Q: What does RPBE//r²SCAN+rVV10 give for the reaction O-H* + O-BH2* → (O)2BH* + H2 (later ligand exchange; following O-H* + BH3 → O-BH2* + H2; the grafted B is bonded to one O and one OH of the surface) on amorphous SiO2 with a surface OH density of 4.1 nm⁻² (simulation cell of area 1.45 nm²) (remark: r2SCAN+rVV10 missed its lab check on barriers; one patch of a glass that a learned potential made)?
A: The activation energy is 0.84 eV and the transition-state energy relative to the adsorbed products is 2.05 eV.